First-principles data

* TlTeO2F (Cm): r2SCAN+rVV10 formation enthalpy -1.3 eV per atom
* sulvanite-type copper tantalum telluride: GGA-PBE (remark: without LO-TO splitting) top zone-centre optical mode 217 cm^-1
* KZnPS₄ (I222, #23): r2SCAN+rVV10 net magnetic moment μ 0.0 μ_B/atom
* CuHgSi₃As₅ (P1, #1), gap: HSE06, wavelength: 589, thickness: 500: r2SCAN with independent particles and HSE06's gap electronic contribution to the relative permittivity at the independent-particle level 14.10
* HBr (hydrogen bromide) (Cmc2₁, #36): HSE06 computed E_gap 6.2 eV
* HgTe₂O₅ (Pbcn, #60): HSE06 computed E_gap 3.1 eV
* NaNb3O4 (P-4m2): r²SCAN formation enthalpy -1.8 eV per atom
* lithium lead chloride (Li₃Pb₂Cl₇) (C2/m, #12): r2SCAN+rVV10 computed E_gap 4.4 eV
* yttrium scandium zirconium silicide (YSc₂Zr₂Si₃) (Cmcm, #63): r²SCAN signed spin polarisation of the current (majority +, minority −) 0.0 %, min. plasma freq. over all directions 1.48 eV, largest principal plasma frequency 2.31 eV, ρλ 30.6 10⁻¹⁶ Ω m², best-axis resistivity scaling figure of merit ρ_0 × λ 24.5 10⁻¹⁶ Ω m², ρ × λ (worst-case axis) 55.4 10⁻¹⁶ Ω m²
* HgAsS₃ (P-1, #2): r2SCAN, of the electrons alone, at long wavelengths birefringence 0.223, index of refraction (n) 2.830
* calcium iridium antimonide (CaIrSb) (F-43m, #216): r²SCAN average volume per atom 23 Å³/atom
* delafossite copper aluminum dioxide (R-3m, #166), temperature: 300, bands: hse06, carriers: holes, doping: 19: phonons at Γ and the response to a field (r2SCAN) static dielectric constant used in AMSET 9.0, polar phonon effective energy ħω_eff 81 meV
* CaZnPb intermetallic (P6₃mc, #186): r²SCAN formation enthalpy -0.5 eV per atom
* Zr₂PPo (R-3m, #166): GGA-PBEsol crystallographic density D_x 7.95 g/cm^3, Fermi-level density of states 0.50 per eV per atom
* Zr₂Cu intermetallic (I4/mcm, #140): r²SCAN crystallographic density D_x 7.17 g/cm^3, cohesion energy 5.20 eV per atom, Fermi-level density of states 1.299 per eV per atom
* RbCaF3 (Pnma): DD-r2SCANH with spin-orbit coupling computed E_gap 12.4 eV [experiment: RbCaF3 (Pm-3m): band gap = 10.9 eV]